CrO6Zr2 (space group #2); r2SCAN+U; shear modulus of elasticity 109 GPa; tensile modulus 281 GPa
O24Ra8Ti7Zr (space group #107); r2SCAN; mass density 7.76 g cm⁻³; ΔE vs. competing phases 8 meV atom⁻¹; cohesive energy E_c 6.27 eV atom⁻¹
Ge2LuMn2 (space group #139); r2SCAN; net spin moment 0.00 Bohr magnetons per atom
half-Heusler HfRuSb; r2SCAN; net spin moment 0.00 Bohr magnetons per atom